Simulation summary

Task: estimate the r2SCAN-D4//ωB97X-D3(BJ) result for the gas-phase dissociation MoCl5(NMe3) → MoCl5 + NMe3 (remark: not checked against measurements).
Answer: bond dissociation energy (BDE) at 0 K 0.84 eV